Simulation summary

compound & symmetry & functional & splitting between the top valence band and the next same-spin band [eV] \\
\hline
PbNiSi2O6 & C2/c & r2SCAN+U & 0.00 \\
Ba4Cr2WMoO12 & R-3m & r2SCAN+U & 0.34 \\
BaSrInWO6 & C2/c & r2SCAN+U & 2.19 \\
CaMn2F10 & C2 & r2SCAN+U & 0.06 \\